Calculated properties

Q: What does PBEsol give for random substitution of silicon by cobalt in Co2Si (space group No. 62) (starting from ferromagnetic order, with defects on 36% of silicon positions, or 12.0 out of 100 sites in the crystal)?
A: The shortest distance from Si to the nearest Si is 2.88 Å, the shortest distance from Si to the nearest Co is 2.26 Å and the shortest distance from Co to the nearest Co is 2.29 Å.